Calculated properties

Formula & Space group & System & Theory & Remark & Result \\
\hline
cyclo[CCCHCHCHCH]* to CCHCHCHCHC* over Si-terminated Mo5Si3(110) & - & - & harmonic transition-state theory on RPBE//rev-vdW-DF2 & - & 200 °C forward rate constant, log10(k/s⁻¹) -4.2; 300 °C forward rate constant, log10(k/s⁻¹) -1.0; 400 °C forward rate constant, log10(k/s⁻¹) 1.2; log10 of the reverse rate constant in s⁻¹ at 300 °C 7.4 \\
transition state of the gas-phase ligand exchange Sc(Me-amd)Cp2 + BH3 → ScHCp2 + BH2N(C(CH3)(NCH3))(CH3) & - & singlet path, step 2 of 2; Me-amd: N,N'-dimethylacetamidinate & ωB97X-D3(BJ) & - & imaginary frequency ν‡ (absolute value) 300 cm-1; Hirshfeld partial charge summed over the first reactant's atoms 0.21 e \\
fluorinated α-Al2O3(0001), with 10.2 F per nm² & - & ligand transfer F* + Al(CH3)3 → CH3* + AlF(CH3)2, which hands CH3 to a top Al atom (originally bonded to 2 O and 2 F; already with 2 CH3 in place of as many F), 1.37 nm² cell & r2SCAN+rVV10 & the starting surface has a lower form & qTS(F) of the reacting atom (Bader) -0.91 e; qTS(C) of the reacting atom (Bader) -0.63 e \\
gaseous InCl2(OMe) & - & name: dichloro(methoxo)indium & G0W0@ωB97X-D3(BJ)//ωB97X-D3(BJ) & not checked against measurements & ionization energy of occupied level 2, counted from the highest, degenerate levels grouped 11.1 eV; ionization energy of occupied level 3, counted from the highest, degenerate levels grouped 11.9 eV; ionization energy of occupied level 4, counted from the highest, degenerate levels grouped 12.2 eV; ionization energy of occupied level 5, counted from the highest, degenerate levels grouped 12.4 eV; ionization energy of occupied level 6, counted from the highest, degenerate levels grouped 12.9 eV; ionization energy of occupied level 7, counted from the highest, degenerate levels grouped 14.2 eV \\
SiH2CH3* → SiHCH3* + H* on the Si/Ti-terminated C54-TiSi2(131) surface (lattice parameters a < b < c) & - & - & RPBE//rev-vdW-DF2 & not checked against measurements & reaction energy for separately adsorbed reactants and products -0.04 eV \\
monoclinic HfO2 & - & substitutional C on the Hf site (CHf), relaxed off-site C, interstitial–vacancy-like configuration, defect charge -4 & HSE06 (partly with r2SCAN force constants) + T-matrix & not checked against measurements; the defect's scattering is probably a little low; a charged defect's resonance can depend on the cell's size; the host's anharmonic force constants fit less well than usual & first (lowest) phonon-scattering resonance frequency, from phase shifts, whether sharp or broad 3.0 THz \\
diamond (C) & - & substitutional S (SC), charge -1, spin 1/2, about C2v symmetry, nucleus: C with 3 C at 1.44 to 1.54 Å and 1 S at 1.71 Å, 1.71 Å from the atom with the most spin, mean of 2 alike & DD-PBE0 on HSE06 geometries & probably depends on the cell's size & ¹³C Fermi contact term a 6.22 MHz; axial component b of the carbon-13 hyperfine tensor (A∥ = a + 2b) 1.45 MHz; local spin population from Voronoi analysis 0.021 electrons \\
OH-terminated α-cristobalite SiO2(101) bearing 4.9 single Si–OH groups per square nanometer & - & Si atom (in C2H6ClO3Si; bonded to O, C and Cl, and to O of the surface) of the adsorbed product of the step O-SiMe2Cl* + O3 → O-SiMeCl(OOOMe)* (earlier: SiMe2Cl2 binds at O-H and loses Cl as HCl), adsorbed at an areal density of 0.61/nm² & HSE06 ΔSCF on r2SCAN+rVV10 geometries & not checked against measurements; the product may have lower forms & core-level Si 2p3/2 binding-energy shift (relative to Si bonded to 2 C and 2 Cl in gaseous SiMe2Cl2) 0.17 eV \\
thermal ALD of cobalt on Co(0001) with Co2(CO)8 as the precursor, followed by O2 and then CH3OH & - & doses: 10 Pa for 2 s then 100 Pa for 10 s then 100 Pa for 10 s, with 5 s purges & a mean-field microkinetic model on r2SCAN+rVV10//rev-vdW-DF2 (worse than guessing on published processes) & this model missed its lab check; the model has no sink for the precursor's carbon, so any that stays limits growth; saturation is unsure, as dense layers rebuild the surface; unlimited, CVD-like growth from an endless supply of gas, with solid C favoured & net growth per cycle of cobalt at a deposition temperature of 100 °C 72 atoms/nm²; net growth per cycle of cobalt at a deposition temperature of 200 °C 39000 atoms/nm²; net growth per cycle of cobalt at a deposition temperature of 300 °C 170000 atoms/nm²; net growth per cycle of cobalt at a deposition temperature of 400 °C 160000 atoms/nm² \\
germanium (100) surface in the 2×1 reconstruction with one hydrogen atom bonded to each dimer atom & - & N atom (in C6H18N3Zr; bonded to 2 C and Zr; one of 3 alike) of the adsorbed product of the step Ge-H* + Zr(NMe2)4 → Ge-Zr(NMe2)3* + HNMe2, adsorbed at an areal density of 0.78/nm² & PBEsol ΔSCF on r2SCAN+rVV10 geometries & not checked against measurements; the product may have lower forms & N 1s binding energy shift with respect to N bound to 2 C and one Zr in gas-phase TDMAZr 0.04 eV \\
a single Cr adatom on Al(100) & - & - & r2SCAN+rVV10 & - & exchange-reaction energy with a surface atom -0.386 eV \\
V2N & P-31m & vacancy-mediated Mo diffusion, substituting for V, as a complex with a vacant V site & DFT (r2SCAN) & this method missed its lab check; a lower path may be missing & Q at fixed vacancy concentration 2.48 eV \\